rhombohedral ZnSiN$_{2}$ (#166), +1% strain along [11$\bar{2}$0], no Poisson relaxation; PBEsol; strain energy per atom 1.179 meV atom⁻¹; axial stress under uniaxial loading (tensile positive) 5.257 GPa
tetragonal Ag$_{2}$GaBO$_{4}$ (#82), +1.5% biaxial strain in (001), no Poisson relaxation; PBEsol; strain energy per atom 5.095 meV atom⁻¹; mean in-plane stress σ$_{∥}$ (positive = tensile) 4.712 GPa
InSiTe2S (C2); BEEF-vdW; harmonic mean of the directional hole effective masses 0.567 m0; ΔH$_{mix}$ relative to InSiTe$_{3}$ (P$\bar{3}$1m) and InSiS$_{3}$ (P$\bar{3}$1m) 9.114 meV atom⁻¹
monoclinic K$_{2}$TlGaSe$_{6}$ (#8); PBEsol; Voigt–Reuss–Hill shear modulus 9.89 GPa; aggregate Young's modulus Y (VRH) 25.42 GPa; highest zone-center phonon frequency of the computed cell 196.5 cm⁻¹; ν$_{VRH}$ 0.285; longitudinal sound velocity v$_{l}$ (polycrystalline) 2.593 km/s; shear sound speed (polycrystalline) 1.421 km/s
tetragonal MgSnP$_{2}$ (#122), +3.6% strain applied along the [110] axis; BLYP; computed min. direct gap 1.154 eV
monoclinic Mg$_{7}$S$_{2}$Se$_{2}$Te$_{3}$ (#12); HSE06; computed bandgap 1.05 eV
trigonal MgAl$_{2}$ZrO$_{6}$ (#164); PBEsol; volume per atom 10.6 Å^3/atom
Ta8Si3C (P422); OFR2 (remark: doubtful: it includes the strain energy of another functional's geometry); formation energy from the elements -0.40 eV per atom